First-principles data

Crystal  Space group  Case  Theory  Remark  Result
amorphous multicomponent oxide with In, Ga and Zn cations in a mole ratio of 10:1:1  -  In atom (bonded to 5 O; to 7 O without the defect; 2.84 Å from the defect) at interstitial H (charge -1; as H on metal; nearest metals In at 1.9 Å, In at 2.1 Å, Ga at 2.3 Å, Ga at 2.6 Å and In at 2.8 Å)  r²SCAN  such values missed their lab check, which had only other elements; a learned potential made the glass; usually not the lowest form at this charge  ¹¹⁵In quadrupole coupling C_Q (eQV_zz/h) 210 MHz; EFG asymmetry parameter η 0.51
SiHCl3* → SiCl3* + H* on Co-precovered Co/Si-terminated CoSi(100) (20.5 Co/nm²)  -  slab area 1.17 × 10⁻¹⁴ cm² per cell  optB88-vdW//rev-vdW-DF2  the same calculation in rev-vdW-DF2 missed its lab check on clean surfaces' barriers; the path may rise further; only an estimate, as no saddle converged; further bonds break past the saddle  transition-state energy referenced to the vapour-phase reactant -0.35 eV
amorphous Si2N2O with 1.7 NH2, 3.4 OH and 3.4 NH per nm²  -  reaction NH2* + N2H4 → NHNH2* + NH3 (surface group's replacement), 1.18 nm² cell  RPBE//r²SCAN+rVV10  not checked against measurements; its edge-sharing tetrahedra may be unusually reactive; one patch of a glass that a learned potential made  net energy change from isolated reactants to isolated products 0.13 eV; ΔE (separated reactants → adsorbed products, before desorption) 0.04 eV; energy required to desorb the gaseous product 0.09 eV
one Ag atom adsorbed on the Pt(111) slab with an applied equibiaxial tensile strain of 3%  -  -  transition-state theory on PBEsol  not checked against measurements; only a scale, as the barrier is under 3 kT  hopping rate per path in the easiest direction at 400 °C 1.2e+11 s⁻¹
α-cristobalite SiO2(101) with a single-silanol surface concentration of 4.9 × 10¹⁴ cm⁻²  -  reaction O-BH2* + NH3 → O-BH(NH2)* + H2 (co-reactant's ligand exchange; following O-H* + BH3 → O-BH2* + H2; the grafted B is bonded to one O of the surface), simulation box cross-sectional area: 1.63 nm2  RPBE//r²SCAN+rVV10  not checked against measurements  adsorption energy E_ads of the reactant (negative = exothermic) -0.89 eV; net energy change from isolated reactants to isolated products -1.08 eV; ΔE (separated reactants → adsorbed products, before desorption) -1.08 eV; energy required to desorb the gaseous product 0.00 eV
Ge(110) with every top Ge atom bearing a single F  -  etch step (*Ge)(*GeF)GeF2 + F(g) → (*GeF)GeF3 + *Ge• (F• breaking the Ge-Ge back bond; once the site has reacted with 1 F2), periodic surface cell, 1.36 nm² in area  RPBE//r²SCAN+rVV10  not checked against measurements  product energy with respect to the separated reactants -3.29 eV; ΔE_rxn (separated reactants → product, most favourable site found) -3.69 eV
cubic Pb(110) surface  Fm-3m  slab thickness 15.9 Å, 1×1 surface unit cell, geometry optimized, interplanar distance at the cut 1.77 Å, uppermost Pb atom  r²SCAN  -  vertical shift from the bulk lattice site (positive towards the vacuum) -0.33 angstrom; displacement parallel to the surface from the ideal bulk site 0.00 angstrom; Bader effective charge Q 0.02 e; nearest-neighbor Pb-Pb distance 3.272 angstrom
BAs (F-43m) with Ge on 3.12% of the B sites (1.1×10²¹ cm⁻³)  -  periodic array of neutral dopants, at the undoped r2SCAN lattice, no spin-orbit coupling  TASK on r²SCAN geometries  not checked against measurements  energy of the lowest split conduction-band-edge level in the doped crystal relative to the undoped edge -0.131 eV; spectral weight of the lowest CBM-derived level 88 %; ΔE of the second-lowest split CBM level (doped minus undoped) -0.072 eV; CB-edge spectral weight in the 2nd-lowest split level 9 %
adsorbed bismuth cluster of 6 atoms on single-layer MoTe2  -  unreacted with the surface  GGA-PBEsol  the same calculation in r2SCAN+rVV10 missed its lab check; the flat form isn't level  heaped or upright minus flat-lying energy difference -1.76 eV
hydroxylated m-HfO2(-111) with 2.3 terminal and 2.3 bridging OH groups per nm²  -  band of the wag of H bonded to Hf and Si (mixed with the bend of SiH bonded to Hf and two O; bend of OH bonded to two Hf; the higher in wavenumber of 2 such; one mode per cell) at the reacting site after the step O-H* + SiH3(NSi2H6) → O-SiH3* + disilazane, computational cell 1.3 nm² in area  r²SCAN+rVV10  the product may have lower forms  contribution of the assigned motion to the band 42 %
N2H4* dissociation to 2 NH2* on Mo(321) pre-covered with 6.3 I atoms/nm²  -  slab area 1.11 × 10⁻¹⁴ cm² per cell  optB88-vdW//rev-vdW-DF2  not checked against measurements  reaction energy with each species adsorbed separately -2.66 eV
cubic SiC  F-43m  P_C at the perfect screw dislocation, Burgers vector 1/2⟨110⟩, line along ⟨110⟩, core structure: glide set, reconstructed with a double period, one defect per 12.3 Å of line  r²SCAN  this method missed its lab check in Si  segregation energy to the dislocation for charge state +1, sign chosen so that positive means attraction 1.43 eV